Calculated properties

Task: estimate the r2SCAN on r2SCAN+rVV10 geometries result for an F atom (bonded to Ga and In of the surface) of reacted NF3 (split into F2N (on As) and F (on Ga and In)) on pristine In₀.₅Ga₀.₅As(110) (surface concentration Γ = 0.69 nm⁻²) (remark: the alloy is an ordered stand-in; other products may be lower).
Answer: ground-state Bader charge of F -0.79 e, q_Bader(F) with the core hole (hole charge included) -0.06 e and extra electrons in the adsorbate's Bader volumes with the core hole relative to the ground state (overestimate of charge transfer) 0.24

Q: What does r2SCAN on r2SCAN+rVV10 geometries give for an F atom (bonded to Xe) of intact adsorbed XeF2 on bare monoclinic HfO2(001) (coverage 0.95 per nm²) (remark: the surface is metastable, as it has a lower form; at best metastable, as a reacted form is lower; less sure, as electrons probably drifted into a level that the hole pulls down)?
A: The q_Bader(F) with the core hole (hole charge included) is 0.04 e and the extra electrons in the adsorbate's Bader volumes with the core hole relative to the ground state (overestimate of charge transfer) is 0.51.

Q: What does r2SCAN on r2SCAN+rVV10 geometries give for an F atom (bonded to 2 Zn of the surface) of the adsorbed product of the step WF6 → WF5* + F* on pristine (101̄0)-oriented slab of wurtzite-phase ZnO (surface concentration Γ = 0.75 nm⁻²) (remark: the product may have lower forms)?
A: The ground-state Bader charge of F is -0.74 e, the q_Bader(F) with the core hole (hole charge included) is -0.01 e and the extra electrons in the adsorbate's Bader volumes with the core hole relative to the ground state (overestimate of charge transfer) is 0.23.

Q: What does r2SCAN on r2SCAN+rVV10 geometries give for an F atom (in CF; bonded to C) of reacted CF2 (split into CF (on Al and O) and F (on Al)) on pristine am-Al₂O₃ surface (surface concentration Γ = 0.90 nm⁻²) (remark: one small patch, and a learned potential made the glass; other products may be lower)?
A: The ground-state Bader charge of F is -0.65 e, the q_Bader(F) with the core hole (hole charge included) is 0.07 e and the extra electrons in the adsorbate's Bader volumes with the core hole relative to the ground state (overestimate of charge transfer) is 0.30.

Task: estimate the r2SCAN on r2SCAN+rVV10 geometries result for an F atom (bonded to W; one of 5 alike) of intact adsorbed WF6 on β-Si₃N₄(0001) surface with 6.0 OH and 6.0 NH groups per nm² (surface concentration Γ = 0.67 nm⁻²) (remark: the surface is metastable, as it has a lower form; a bond of the surface opens; less sure, as electrons probably drifted into a level that the hole pulls down).
Answer: q_Bader(F) with the core hole (hole charge included) 0.04 e and extra electrons in the adsorbate's Bader volumes with the core hole relative to the ground state (overestimate of charge transfer) 0.17

Task: estimate the r2SCAN on r2SCAN+rVV10 geometries result for an F atom (in F5Mo; bonded to Mo; F-Mo 1.82 Å; one of 3 alike) of reacted MoF6 (split into F5Mo (on O and Sn) and F (on Sn)) on bare (110)-oriented surface of rutile-structured SnO₂ (surface concentration Γ = 0.78 nm⁻²) (remark: other products may be lower).
Answer: ground-state Bader charge of F -0.53 e and spread of the F 1s initial-state shifts across like atoms (highest minus lowest) 0.50 eV

Q: What does r2SCAN on r2SCAN+rVV10 geometries give for an F atom (in C2H2F3O2; bonded to C; one of 3 alike) of reacted CF3COOH (turned into C2H2F3O2 (with H from the slab, on Si)) on Si(111):H with a single H on every topmost Si atom (surface concentration Γ = 0.87 nm⁻²) (remark: other products may be lower)?
A: The ground-state Bader charge of F is -0.67 e, the q_Bader(F) with the core hole (hole charge included) is 0.07 e, the extra electrons in the adsorbate's Bader volumes with the core hole relative to the ground state (overestimate of charge transfer) is 0.09 and the spread of the F 1s initial-state shifts across like atoms (highest minus lowest) is 0.07 eV.

Task: estimate the DFT-r2SCAN result for an added fluorine atom in amorphous Hf₄₁Si₁₁N₄₈ (in one cell, at the most stable site, with nearby atoms Hf 2.08, Hf 2.17, N 2.58 Å away) (remark: a learned potential made the glass).
Answer: Bader charge on F -0.81 e, approximate partial volume of F 10.8 Å^3 and max. host atom displacement (N moves most) 0.75 angstrom